[r²SCAN shifted to the HSE06 gap] RbSi2O4(OH) (Pna21): n(0) = 1.52, electronic contribution to the dielectric constant = 2.30, real refractive index (589 nm) = 1.53, long-wavelength refractive-index anisotropy = 0.031, 589 nm birefringence = 0.032, Abbe coefficient = 82
[r2SCAN] erbium nickel aluminum germanide (Er5Ni3Al3Ge4) (Pmmn, #59): unscreened Drude plasma frequency ħω_p = 1.47 eV, minimum unscreened plasma energy over polarizations = 1.19 eV, lowest bulk plasmon energy = 15.98 eV, αs (opaque sample) = 48 %, VLT (10 nm film) = 24 %, width of the hyperbolic region = 0.00 eV